## bare Ru(0001), reaction RuCpEt(CO)2 → C9H9O2Ru* + H* (by C-H scission; RuCpEt(CO)2 = dicarbonyl(cyclopentadienyl)(ethyl)ruthenium) at a full inhibitor layer of acetic acid (bound by AcOH → C2H3O2* + ½ H2; 7.6 per nm²), 1.57 nm² cell, gas at 10 Pa
transition-state theory on optB88-vdW//r²SCAN+rVV10 results
remark: not checked against measurements; from a constrained structure, not a true saddle; the inhibitors move aside, over an unknown barrier; with estimated vibrations
decadic logarithm of the rate coefficient in s⁻¹ for reaction out of the adsorbed state at 250 °C: -24.6

## amorphous SiO2 with 4.1 Si-CH3 per nm², reaction Mo(CO)6 → MoC6O6(CH3)* (in which the surface's Si-C bond parts, with what it took from the surface in brackets), 1.45 nm² cell, gas at 10 Pa
transition-state theory on ωB97M-V//r²SCAN+rVV10 results
remark: r2SCAN+rVV10 missed its lab check on sticking probabilities; may include the release of crowding strain; one patch of a glass that a learned potential made; the slab may have a lower form; with estimated vibrations
decadic logarithm of the rate coefficient in s⁻¹ for reaction out of the adsorbed state at 250 °C: -23.7

## β-Si3N4(0001) with 6.0 OH and 6.0 NH per nm², reaction O-H* + HfCp(NMe2)3 → O-Hf(NMe2)3* + CpH (HfCp(NMe2)3 = (cyclopentadienyl)tris(dimethylamido)hafnium), 1.50 nm² cell, gas at 10 Pa
transition-state theory on HSE06-D3(BJ)//r²SCAN+rVV10 results
remark: r2SCAN+rVV10 missed its lab check on sticking probabilities; an approximate top, which may be no true saddle; the slab has a lower form; with estimated vibrations
decadic logarithm of the rate coefficient in s⁻¹ for reaction out of the adsorbed state at 250 °C: 0.6

## bare W(110), reaction HfCp(NMe2)3 → Hf(C5H5)(NMe2)2* + NMe2* (HfCp(NMe2)3 = (cyclopentadienyl)tris(dimethylamido)hafnium) at a full inhibitor layer of ethanol (bound by EtOH → C2H5O* + ½ H2; 6.7 per nm²), 1.48 nm² cell, gas at 10 Pa
transition-state theory on optB88-vdW//r²SCAN+rVV10 results
remark: not checked against measurements; from a constrained structure, not a true saddle; the inhibitors move aside, over an unknown barrier; with estimated vibrations
decadic logarithm of the rate coefficient in s⁻¹ for reaction out of the adsorbed state at 250 °C: -43.0

## clean (100)-oriented TiN surface, reaction Ru(dmbd)(CO)3 → Ru(CO)3* + dmbd* (Ru(dmbd)(CO)3 = tricarbonyl(2,3-dimethylbutadiene)ruthenium) at a full inhibitor layer of butanethiol (bound by BuSH → C4H9S* + ½ H2; 5.6 per nm²), 1.78 nm² cell, gas at 10 Pa
transition-state theory on optB88-vdW//r²SCAN+rVV10 results
remark: not checked against measurements; from a constrained structure, not a true saddle; its electronic state is in doubt; the inhibitors move aside, over an unknown barrier; the reference layer relaxed to a lower form; with estimated vibrations
decadic logarithm of the rate coefficient in s⁻¹ for reaction out of the adsorbed state at 250 °C: -50.9

## non-crystalline HfO2 with 6.7 surface OH groups per square nanometer, reaction O-H* + HfCp(NMe2)3 → O-Hf(C5H5)(NMe2)2* + HNMe2 (HfCp(NMe2)3 = (cyclopentadienyl)tris(dimethylamido)hafnium) at a full inhibitor layer of pyrrole (bound by pyrrole + OH* → C4H4N* + H2O; 3.3 per nm²), 1.19 nm² cell, gas at 10 Pa
transition-state theory on HSE06-D3(BJ)//r²SCAN+rVV10 results
remark: not checked against measurements; one patch of a glass that a learned potential made; with estimated vibrations
decadic logarithm of the rate coefficient in s⁻¹ for reaction out of the adsorbed state at 250 °C: -7.5

## a-WO3 with 4.1 OH/nm² (W native oxide model), reaction MoOF4 → MoOF3* + F*, 1.46 nm² cell, gas at 10 Pa
transition-state theory on HSE06-D3(BJ)//r²SCAN+rVV10 results
remark: r2SCAN+rVV10 missed its lab check on sticking probabilities; one patch of a glass that a learned potential made; other bonds change too; with estimated vibrations
decadic logarithm of the rate coefficient in s⁻¹ for reaction out of the adsorbed state at 250 °C: 8.4

## non-crystalline Al2O3 with 7.2 surface OH groups per square nanometer, reaction O-H* + Ru(EtCp)(NC4H4) → O-Ru(NC4H4)* + EtCpH (Ru(EtCp)(NC4H4) = (ethylcyclopentadienyl)(pyrrolyl)ruthenium), 1.11 nm² cell, gas at 10 Pa
transition-state theory on optB88-vdW//r²SCAN+rVV10 results
remark: r2SCAN+rVV10 missed its lab check on sticking probabilities; a lower path may exist; one patch of a glass that a learned potential made; the slab has a lower form; with estimated vibrations
decadic logarithm of the rate coefficient in s⁻¹ for reaction out of the adsorbed state at 250 °C: -10.4

## Cu(111) (clean surface), reaction [C6H13S]* + Ru(EtCp)2 → EtCp* + [C6H13S]Ru(EtCp) (Ru(EtCp)2 = bis(ethylcyclopentadienyl)ruthenium) at a full inhibitor layer of hexanethiol (bound by HexSH → C6H13S* + ½ H2; 6.1 per nm²), 1.48 nm² cell, gas at 10 Pa
transition-state theory on optB88-vdW//r²SCAN+rVV10 results
remark: not checked against measurements; a structure isn't fully relaxed; an inhibitor lifts off the surface, over an unknown barrier; from a constrained structure, not a true saddle; its electronic state is in doubt; with estimated vibrations
decadic logarithm of the rate coefficient in s⁻¹ for reaction out of the adsorbed state at 250 °C: -47.8

## non-crystalline TiO2 with 4.1 surface OH groups per square nanometer, reaction O-[C4H12NSi]* + Ti(NMe2)4 → O-Ti(NMe2)3* + [C4H12NSi]NMe2* (Ti(NMe2)4 = tetrakis(dimethylamido)titanium) at a full inhibitor layer of bis(dimethylamino)dimethylsilane (bound by SiMe2(NMe2)2 + H* → SiC4H12N* + C2H7N; 2.0 per nm²), 1.46 nm² cell, gas at 10 Pa
transition-state theory on optB88-vdW//r²SCAN+rVV10 results
remark: not checked against measurements; from a constrained structure, not a true saddle; one patch of a glass that a learned potential made; the true top may be higher; with estimated vibrations
decadic logarithm of the rate coefficient in s⁻¹ for reaction out of the adsorbed state at 250 °C: -4.7